Within r2SCAN meta-GGA, an In atom (neighbours O at 2.02, 2.08, 2.08 and 2.18 Å; nearest metal Ga at 3.32 Å; 4.49 Å from the defect) at an O vacancy holding one H (charge 0; as H on metal; the missing O was bonded to 1 In, 1 Ga and 1 Zn; nearest metals Ga at 1.6 Å, In at 1.8 Å, Ga at 2.6 Å, Ga at 3.5 Å and Ga at 3.6 Å) in InGaZnO₄ with an amorphous structure (remark: a learned potential made the glass; the structure isn't a minimum in HSE06; this form is never the stable one in HSE06) is found to have an atomic s spin population ρ_s in the PAW sphere of 0.002 electrons, a p contribution to the atom's net spin in its projector augmented-wave (PAW) sphere of 0.001 electrons and a d-projected spin population within the atomic PAW sphere of 0.000 electrons.